First-principles data

r2SCAN predicts that Nb4ZnGe3 [I4/mcm] has a magnetic moment per atom of 0.0 μ_B/atom.